1. cubic Cu3NbS4 in P-43m, at the lattice parameters of Cu3VS4: r2SCAN directional harmonic mean hole mass ⟨1/m_h*⟩⁻¹ 0.731 m₀